| Formula | Space group | Case | Method | Remark | Specific surface energy [J/m^2] |
|---|---|---|---|---|---|
| (112̄0) Zr₂Hf surface | P6/mmm, No. 191 | t_film = 9.9 Å | DFT (PBEsol) | - | 1.93 |
| (112̄0) FeSrO₆I surface | P312, No. 149 | t_film = 5.2 Å | HISS | not the ground state; doubtful: it includes the strain energy of another functional's geometry | 1.53 |
| Pd4AuCu | P4/mmm | (101) surface, 10.7 Å film | EAM (force field) | - | 1.65 |
| (112̄0) HgCd₂Se₂Te surface | P3m1, No. 156 | t_film = 8.8 Å | PET-OMAD-S (machine-learned potential) | - | 0.24 |